DFT results

When Ru2ZnP (P4/mmm, no. 123) is calculated with PET-MAD-S 1.6 (machine-learned potential), the bulk modulus is 204 GPa. We ran PET-OMat-S (machine-learned potential) on RuAl7 (Fmmm) and found that its bulk modulus is 108 GPa. When HfMnCoRh (F-43m, no. 216) is calculated with PET-OMat-S (machine-learned potential), the bulk modulus is 150 GPa. We ran DFT-PBEsol on Ta2V2CN3 (Pm, no. 6) and found that its bulk modulus is 338 GPa.